Simulation summary

compound & symmetry & theory & average volume per atom [Å³ per atom] \\
\hline
Ca24Hf3IrO32 & Pm-3m & DFT (r2SCAN) & 14 \\
SnBeCu$_{2}$Te$_{4}$ & I$\bar{4}$ & r2SCAN+rVV10 & 27 \\